With DFT (r2SCAN), we obtain for h-ZrRuP in P-62m an interband ε2 (0.5 eV) of 37, an interband ε2 (0.75 eV) of 36, an interband ε2 (1 eV) of 26, an interband ε2 (1.25 eV) of 25, an interband ε2 (1.5 eV) of 22 and an interband ε2 (2 eV) of 21.
With DFT (r2SCAN), we obtain for Ba5Au4Zn in P4/mmm an interband ε2 (3 eV) of 2.1 and an interband ε2 (5 eV) of 4.9.
Calculations on Y4CuAg in P4/mmm with DFT (r2SCAN) yield an interband ε2 (0.5 eV) of 68, an interband ε2 (0.75 eV) of 42, an interband ε2 (1 eV) of 39, an interband ε2 (1.25 eV) of 25, an interband ε2 (1.5 eV) of 20 and an interband ε2 (2 eV) of 12.
With DFT (r2SCAN), we obtain for CsBa2Mn2H11 in I4/mmm an interband ε2 (0.5 eV) of 12, an interband ε2 (0.75 eV) of 4.0, an interband ε2 (1 eV) of 5.8, an interband ε2 (1.25 eV) of 3.7, an interband ε2 (1.5 eV) of 1.9 and an interband ε2 (2 eV) of 1.6.
With r2SCAN+rVV10, we obtain for AuSnSe2 in R-3m an interband ε2 (3 eV) of 5.6 and an interband ε2 (5 eV) of 9.4.
With DFT (r2SCAN), we obtain for ErIrSi in Pnma an interband ε2 (0.5 eV) of 29, an interband ε2 (0.75 eV) of 21, an interband ε2 (1 eV) of 22, an interband ε2 (1.25 eV) of 22, an interband ε2 (1.5 eV) of 20 and an interband ε2 (2 eV) of 12.
Calculations on MgPd6Zn in P4/mmm with DFT (r2SCAN) yield an interband ε2 (0.5 eV) of 96, an interband ε2 (0.75 eV) of 54, an interband ε2 (1 eV) of 25, an interband ε2 (1.25 eV) of 18, an interband ε2 (1.5 eV) of 17 and an interband ε2 (2 eV) of 17.
Calculations on LaAg4Zn2 in I4/mmm with DFT (r2SCAN) yield an interband ε2 (3 eV) of 9.0 and an interband ε2 (5 eV) of 6.0.
With DFT (r2SCAN), we obtain for Sr2InAl in P4/mmm an interband ε2 (3 eV) of 5.1 and an interband ε2 (5 eV) of 5.1.
Calculations on Y5Pt2Bi in I4/mcm with DFT (r2SCAN) yield an interband ε2 (3 eV) of 11 and an interband ε2 (5 eV) of 8.5.
Calculations on Y4As2PS in P2/m with DFT (r2SCAN) yield an interband ε2 (3 eV) of 8.0 and an interband ε2 (5 eV) of 8.5.
Calculations on YbPb in P4/mmm with DFT (r2SCAN) yield an interband ε2 (0.5 eV) of 49, an interband ε2 (0.75 eV) of 82, an interband ε2 (1 eV) of 40, an interband ε2 (1.25 eV) of 21, an interband ε2 (1.5 eV) of 17 and an interband ε2 (2 eV) of 11.
Calculations on Sr3Pt4Ga4 in I-43m with DFT (r2SCAN) yield an interband ε2 (0.5 eV) of 66, an interband ε2 (0.75 eV) of 61, an interband ε2 (1 eV) of 45, an interband ε2 (1.25 eV) of 32, an interband ε2 (1.5 eV) of 19 and an interband ε2 (2 eV) of 10.
Calculations on Sr2CaPd4Ga3 in P-4m2 with DFT (r2SCAN) yield an interband ε2 (3 eV) of 8.1 and an interband ε2 (5 eV) of 4.5.
With DFT (r2SCAN), we obtain for ScGeTe in P4/nmm an interband ε2 (3 eV) of 15 and an interband ε2 (5 eV) of 8.3.
With DFT (r2SCAN), we obtain for Sc6AuAl5 in Cmmm an interband ε2 (0.5 eV) of 34, an interband ε2 (0.75 eV) of 24, an interband ε2 (1 eV) of 29, an interband ε2 (1.25 eV) of 28, an interband ε2 (1.5 eV) of 29 and an interband ε2 (2 eV) of 23.
Calculations on LaMn2Ir3 in P6/mmm with DFT (r2SCAN) yield an interband ε2 (0.5 eV) of 70, an interband ε2 (0.75 eV) of 51, an interband ε2 (1 eV) of 50, an interband ε2 (1.25 eV) of 42, an interband ε2 (1.5 eV) of 36 and an interband ε2 (2 eV) of 27.
Calculations on CuSbS in Pmn21 with DFT (r2SCAN) yield an interband ε2 (0.5 eV) of 19, an interband ε2 (0.75 eV) of 20, an interband ε2 (1 eV) of 30, an interband ε2 (1.25 eV) of 29, an interband ε2 (1.5 eV) of 22 and an interband ε2 (2 eV) of 17.
Calculations on Sr2CuGa3Sn4 in P-4m2 with DFT (r2SCAN) yield an interband ε2 (3 eV) of 18 and an interband ε2 (5 eV) of 5.5.
Calculations on NbNiIr2 in P4/mmm with DFT (r2SCAN) yield an interband ε2 (0.5 eV) of 28, an interband ε2 (0.75 eV) of 32, an interband ε2 (1 eV) of 33, an interband ε2 (1.25 eV) of 35, an interband ε2 (1.5 eV) of 41 and an interband ε2 (2 eV) of 47.
With DFT (r2SCAN), we obtain for Nb2Fe3Al in P63/mmc an interband ε2 (3 eV) of 18 and an interband ε2 (5 eV) of 8.5.
With DFT (r2SCAN), we obtain for Au6Al2Ge in C2/m an interband ε2 (0.5 eV) of 85, an interband ε2 (0.75 eV) of 79, an interband ε2 (1 eV) of 50, an interband ε2 (1.25 eV) of 39, an interband ε2 (1.5 eV) of 32 and an interband ε2 (2 eV) of 19.
Calculations on V3Mo2Rh in P4/mmm with DFT (r2SCAN) yield an interband ε2 (0.5 eV) of 98, an interband ε2 (0.75 eV) of 98, an interband ε2 (1 eV) of 96, an interband ε2 (1.25 eV) of 64, an interband ε2 (1.5 eV) of 51 and an interband ε2 (2 eV) of 31.
Calculations on LaGa3Ge in Cmcm with DFT (r2SCAN) yield an interband ε2 (0.5 eV) of 50, an interband ε2 (0.75 eV) of 53, an interband ε2 (1 eV) of 40, an interband ε2 (1.25 eV) of 35, an interband ε2 (1.5 eV) of 30 and an interband ε2 (2 eV) of 31.